Simulation summary

Crystal	Symmetry	System	Functional	Result
Si1 Te2	-	2D slab	GGA-PBEsol	near-Fermi-level density of states (DOS, window half-width ≈ 0.2 eV) 0.445 states/eV per atom
Nb3Mo3Co7	R3m	+1% uniaxial strain along [0001]	LDA	computed band gap 0.00 eV
cubic Ir2 Li1 Ti1	Fm-3m, #225	-	GGA-PBEsol	ρ 13.76 g/cc; average distance from each atom to its closest neighbor 2.582 Å; cell length a 5.964 Å; average Ir-site bond length (8 nearest neighbors) 2.582 Å
hexagonal S1 Se2 Y2	P-6m2, #187	+2% biaxial strain in the (0001) plane	GW (G₀W₀@PBE)	computed band gap 2.15 eV